Computed values

[MACE-MPA-0 (machine-learned potential)] Ta4Co7Cu intermetallic (space group C2/m): V/N = 12.8 Å³/atom
[PET-OMat-S (machine-learned potential)] Al4Ga3N5As2 (space group R3m): C44 = 21.94 GPa, ν_VRH = 0.222, polycrystalline longitudinal sound velocity = 5.081 km s⁻¹, transverse elastic wave velocity in the polycrystal = 3.038 km s⁻¹, Debye temperature ΘD from the average sound velocity = 414.7 K
[AM05] ordered MgS0.5Se0.5 (space group P-4m2): G_VRH = 18.85 GPa, Hill Young's modulus EH = 50.47 GPa, C11 = 82.19 GPa, C12 = 29.35 GPa, C13 = 44.89 GPa
[GGA-PBEsol] HfMoCN (space group P3m1): cell parameter a = 2.996 Å, length of lattice vector c = 5.513 Å, ρ_calc = 11.64 g/cm3, mean nearest-neighbour distance = 2.182 Å, minimum first-shell distance around Mo = 2.145 Å, distance from molybdenum to the furthest atom in its first coordination sphere = 2.181 Å
[GW (G0W0 from PBE)] cubic zinc(II) selenide: calculated lowest direct bandgap = 2.365 eV [lab value: band gap 2.8 eV (bulk)]
[PW91] NiAgAl2 intermetallic (space group R3m): V/N = 15.0 Å³/atom
[GGA-PBEsol] gamma-silicon nitride (space group Fd-3m), +0.5% biaxial strain in the (001) plane: ρ_calc = 3.993 g/cm3, mean nearest-neighbour distance = 1.807 Å, minimum first-shell distance around Si = 1.780 Å, distance from silicon to the furthest atom in its first coordination sphere = 1.887 Å, lattice strain perpendicular to the (001) planes = -0.356 % [lab value: unstrained Si3N4 (γ, spinel, Fd-3m): density 4.03 g/cm³]
[GGA-PBEsol] CdCoO2 (cadmium cobalt oxide) (space group Pmc21), spins ferromagnetic: magnetic moment per atom = 0.77 μB/atom
[GGA-PBEsol] Ga2AlAs3 (space group Imm2) (remark: without LO-TO splitting): highest-frequency Γ mode without LO–TO splitting = 356 cm^-1
[HSE06 hybrid DFT] ordered In1.5Al0.5O3 (space group R3): calculated energy gap = 3.10 eV
[GLLB-SC] Zn2SSe (space group P-4m2), +1.5% biaxial strain in the (001) plane, other dimensions held: electron band mass = 0.15 mₑ
[PBE+D3(BJ)] ordered WSe1.5Te0.5 (space group Imm2), -0.5% biaxial strain in the (010) plane: energy difference ΔE with respect to the unstrained lattice = 0.730 meV/atom, mean in-plane stress σ∥ (positive = tensile) = -1.059 GPa